Q: What does DFT (r2SCAN) give for RhRu$_{5}$ (space group Cm)?
A: The interband part of Im ε(ω) at a photon energy of 3 eV is 34 and the interband part of Im ε(ω) at a photon energy of 5 eV is 8.0.

Q: What does DFT (r2SCAN) give for Bi$_{2}$PdMg$_{6}$ (space group P$\bar{6}$2m)?
A: The interband part of Im ε(ω) at a photon energy of 0.5 eV is 18, the interband part of Im ε(ω) at a photon energy of 0.75 eV is 13, the interband part of Im ε(ω) at a photon energy of 1 eV is 21, the interband part of Im ε(ω) at a photon energy of 1.25 eV is 25, the interband part of Im ε(ω) at a photon energy of 1.5 eV is 22 and the interband part of Im ε(ω) at a photon energy of 2 eV is 24.